First-principles data

When tetragonal Ni1 O6 Pt1 Ta1 (P42nm, tetragonal) is calculated with r²SCAN+U, the worst-axis ρ_0λ is 83.2 ×10⁻¹⁶ Ω m² and the spin polarisation of the current is -65 %.
We ran r²SCAN on hexagonal Au2 In3 Pt1 Y3 (P-62m, hexagonal) and found that its plasma energy ħω_p is 3.80 eV, its Fermi velocity v_F (rms) is 5.41 ×10⁵ m/s, its interconnect figure of merit ρλ is 19.2 ×10⁻¹⁶ Ω m², its lowest plasma frequency ω_p is 2.65 eV, its ω_p,max is 5.42 eV and its electrical resistivity times electron mean free path (ρ·λ) for transport along the best axis is 9.36 ×10⁻¹⁶ Ω m².